DFT results

ordered W<sub>2.5</sub>Mo<sub>0.5</sub>Al (P-4m2); r²SCAN; total DOS at the Fermi energy calculated with SOC: 0.41 per eV per atom
intermetallic V<sub>4</sub>Rh<sub>3</sub>Pt<sub>2</sub> (C2/m); r²SCAN; total DOS at the Fermi energy calculated with SOC: 0.78 per eV per atom; atomization energy per atom with SOC: 5.44 eV atom⁻¹
intermetallic Sc<sub>2</sub>NiPt (Fm-3m); r²SCAN; total DOS at the Fermi energy calculated with SOC: 0.60 per eV per atom; atomization energy per atom with SOC: 5.33 eV atom⁻¹
intermetallic Y<sub>4</sub>PtZn (F-43m); r²SCAN; total DOS at the Fermi energy calculated with SOC: 0.78 per eV per atom; atomization energy per atom with SOC: 4.43 eV atom⁻¹
zirconium iridium telluride (Zr<sub>7</sub>Ir<sub>2</sub>Te<sub>2</sub>) (Imm2); r²SCAN; total DOS at the Fermi energy calculated with SOC: 0.89 per eV per atom
intermetallic Ni<sub>2</sub>AuZn (P4/mmm); r²SCAN; total DOS at the Fermi energy calculated with SOC: 0.82 per eV per atom
bismuth zirconium selenide (BiZr<sub>2</sub>Se<sub>6</sub>) (C2/m); r2SCAN+rVV10; total DOS at the Fermi energy calculated with SOC: 0.28 per eV per atom
Fe<sub>5</sub>Hf<sub>2</sub>SiB<sub>2</sub> (P4/mbm); r²SCAN; total DOS at the Fermi energy calculated with SOC: 0.43 per eV per atom; atomization energy per atom with SOC: 5.56 eV atom⁻¹
intermetallic YAuPb (F-43m); r²SCAN; total DOS at the Fermi energy calculated with SOC: 0.07 per eV per atom
half-Heusler MnCoSb (F-43m); r²SCAN; total DOS at the Fermi energy calculated with SOC: 0.67 per eV per atom
intermetallic Hf<sub>2</sub>Cu<sub>2</sub>Sn (P4/mbm); r²SCAN; total DOS at the Fermi energy calculated with SOC: 0.30 per eV per atom
AuSb<sub>2</sub>As (R-3m); r²SCAN; total DOS at the Fermi energy calculated with SOC: 0.43 per eV per atom
calcium iridium boride (CaIr<sub>4</sub>B<sub>4</sub>) (P4<sub>2</sub>/n); r²SCAN; total DOS at the Fermi energy calculated with SOC: 0.48 per eV per atom; atomization energy per atom with SOC: 6.36 eV atom⁻¹
intermetallic PdAuGa (P-62m); r²SCAN; total DOS at the Fermi energy calculated with SOC: 0.18 per eV per atom
BaCoFeCmO<sub>6</sub> (Cm); r2SCAN+U; total DOS at the Fermi energy calculated with SOC: 0.23 per eV per atom
intermetallic EuAu<sub>5</sub>Ga (I-4m2); r²SCAN; total DOS at the Fermi energy calculated with SOC: 0.62 per eV per atom